Sc₃CO₂ (No. 15)
functional: PBEsol
mean atomic volume: 11.3 Å³/atom

Hf3GeSi5 (Cmcm), (001) surface
functional: r2SCAN
work function φ: 4.48 eV